Task: estimate the rev-vdW-DF2 result for the band of the antisymmetric deformation of SiH3 bonded to Ge (2 modes per cell) at the reacting site after the step SiH4(g) → SiH3* + H* (at neighbouring atoms of two dimers in one row (bare Ge and bare Ge)) on clean Si(001)-2×1 (2.4 nm² cell) (remark: not checked against measurements; the product may have lower forms).
Answer: integrated IR absorption intensity per cell, polarised along the surface normal 1.4 km/mol

Q: What does DFT-PBEsol give for the band of the antisymmetric Si-O stretch of O bonded to two Si (the higher in wavenumber of 2 such; one mode per cell) at the reacting site after the step O-H* + O-Si(nPr)Cl2* → (O)2Si(nPr)Cl* + HCl (earlier: Si(nPr)Cl3 binds at O-H and loses Cl as HCl) on amorphous SiO2 with 4.1 OH per nm² (1.5 nm² cell) (remark: not checked against measurements; one small patch, and a learned potential made the glass; the product may have lower forms)?
A: The integrated IR absorption intensity per cell, polarised along the surface normal is 180 km/mol.

Task: estimate the rev-vdW-DF2 result for the band of the skeletal bend at N bonded to two C and two Ru (mixed with the antisymmetric Ru-N stretch of N bonded to two C and two Ru; the lower in wavenumber of 2 such; one mode per cell) at the reacting site after the step SiMe3(NMe2) → SiMe3* + NMe2* on Ru(0001) with 0.25 ML of O in hcp hollows, (2×2) (cell area 1.0 nm²) (remark: not checked against measurements; the product may have lower forms).
Answer: integrated IR absorption intensity per cell, polarised along the surface normal 0.0 km/mol

Q: What does r²SCAN+rVV10 give for the band of the antisymmetric N-H stretch of weakly hydrogen-bonded NH2 bonded to Si (one mode per cell) at the reacting site after the step N-H* + N-HfCl3* → (N)2HfCl2* + HCl (earlier: HfCl4 binds at N-H and loses Cl as HCl) on β-Si3N4(0001) with 6.0 NH2/nm² and 6.0 NH/nm² (cell area 1.5 nm²) (remark: not checked against measurements; the product may have lower forms)?
A: The integrated IR absorption intensity per cell, polarised along the surface normal is 4.8 km/mol.

Task: estimate the r²SCAN+rVV10 result for the band of the Ga-Cl stretch of Cl bonded to Ga (3 modes per cell) on GaN(0001), with three Cl for every four top Ga atoms (cell area 1.0 nm²) (remark: not checked against measurements; the slab has an unscreened polarization field; less sure, as it couples to atoms that were held).
Answer: integrated IR absorption intensity per cell, polarised along the surface normal 46 km/mol

Q: What does r²SCAN+rVV10 give for the band of the rock of CH3 bonded to three Mo (mixed with the torsion of CH3 bonded to three Mo; the lower in wavenumber of 2 such; one mode per cell) at the reacting site after the step AlMe3 → AlMe2* + Me* on clean (110) surface of molybdenum (cell area 1.1 nm²) (remark: not checked against measurements; the product may have lower forms)?
A: The integrated IR absorption intensity per cell, polarised along the surface normal is 0.0 km/mol.

Q: What does DFT-PBEsol give for the band of the Hf-Cl stretch of Cl bonded to Hf (mixed with the motion of the slab's own bonds; 2 modes per cell) at the reacting site after the step HfCl4 → HfCl3* + Cl* on pristine α-Al2O3(0001) (cell area 1.4 nm²) (remark: not checked against measurements; other bonds also changed, which the equation doesn't show; the product may have lower forms; less sure, as it couples to atoms that were held)?
A: The integrated IR absorption intensity per cell, polarised along the surface normal is 20 km/mol.

Q: What does DFT-PBEsol give for the band of the Hf-N stretch of NH bonded to two Hf and Mo (mixed with the antisymmetric Hf-O stretch of OH bonded to two Hf; bend of OH bonded to two Hf and Mo; one mode per cell) at the reacting site after the step N-H* + MoO2Cl2 → N-MoO2Cl* + HCl on m-HfO2(001), aminated, with bridging NH2 and bridging OH densities of 3.8 and 3.8 per nm² respectively (cell area 1.1 nm²) (remark: not checked against measurements; the product may have lower forms; less sure, as it couples to atoms that were held; rough, from few k-points)?
A: The integrated IR absorption intensity per cell, summed over both in-plane polarisations is 140 km/mol.

Task: estimate the r²SCAN+rVV10 result for the band of the Ga-C stretch of CH3 bonded to Ga (one mode per cell) at the reacting site after the step AlMe2* → AlMe* + Me* (earlier: AlMe3 monomer dissociates at its bond to Me) on bare amorphous InGaZnO4 (1.2 nm² cell) (remark: not checked against measurements; one small patch, and a learned potential made the glass; the product may have lower forms).
Answer: integrated IR absorption intensity per cell, polarised along the surface normal 4.3 km/mol

Task: estimate the rev-vdW-DF2 result for the band of the antisymmetric Al-N stretch of N bonded to two Al and two C (mixed with the skeletal bend at N bonded to two Al and two C; one mode per cell) at the reacting site before the step SiMe3* → SiMe2* + Me* (earlier: SiMe3(NMe2) dissociates at its bond to NMe2) on clean (111) surface of aluminum (cell area 1.1 nm²) (remark: not checked against measurements).
Answer: integrated IR absorption intensity per cell, polarised along the surface normal 0.9 km/mol